N on O's site next to a vacancy of Mg in MgO in Fm-3m (charge 0, spin 1/2, about Cs symmetry, nucleus: Mg with 5 O at 2.01 to 2.09 Å, 2.82 Å from the atom with the most spin) was studied in HSE06 (remark: this charge is never the stable one; the isotropic part lacks core polarization), where its principal value of A(²⁵Mg) with the lowest magnitude equals 0.18 MHz, its intermediate-magnitude principal value of the ²⁵Mg hyperfine tensor equals 0.20 MHz and its principal value of A(²⁵Mg) with the greatest magnitude equals -0.66 MHz.
the aqueous [Mn(C2H3O2)(OH)(H2O)4] complex (distorted octahedral, sextet, ligand bound by 1 carboxyl O; ligand, in any protonation state: acetate) was studied in B3LYP-D4/C-PCM with no outer waters, where its bond distance d(O–H) for the H with the most positive atomic charge equals 0.971 Å, its vibrational ZPE equals 417.2 kJ mol⁻¹ and its number of atoms coordinated to Mn equals 6.